Simulation summary

Compound & Symmetry & Case & Functional & Average distance between the defect N atom and 3 neighboring N atoms [Å] \\
\hline
beta-Si3N4 & P63/m & N on Si's site, charge +2, Cs symmetry & RPBE at r2SCAN's lattice & 1.367 \\